crystal; symmetry; system; functional; remark; result
C5Si; P3m1; neutral vacant C site (Va(C)) (site 2 of 5), Si-rich limit, 54-atom supercell under +0.75% (0001) biaxial strain ({111} of the parent cubic lattice); r2SCAN; doubtful: it includes the strain energy of another functional's geometry; formation enthalpy 1.13 eV
B6N3AsP2; P31m; -; LDA; -; ΔEf -0.30 eV per atom